Calculated properties

| formula | system | theory | remark | ⟨φ⟩_2 − ⟨φ⟩_1 (layer averages of the electrostatic potential at the atoms, numbered from the lowest layer) [mV] | ⟨φ⟩_3 − ⟨φ⟩_2 (layer averages of the electrostatic potential at the atoms, numbered from the lowest layer) [mV] | ⟨φ⟩_4 − ⟨φ⟩_3 (layer averages of the electrostatic potential at the atoms, numbered from the lowest layer) [mV] |
|---|---|---|---|---|---|---|
| a 4-layer stack of WSe2 in AbA BcB CaC AcA stacking | sites lettered from the bottom, anions in capitals | HSE06 on r²SCAN+rVV10 geometries | not checked against measurements | -37.3 | -45.3 | -8.1 |